Computed values

PBEsol predicts that Sc₃B₅AsP₇ (Pm) has a mean nearest-neighbour (NN) separation for arsenic of 1.997 Å and a mean nearest-neighbour (NN) separation for phosphorus of 1.946 Å.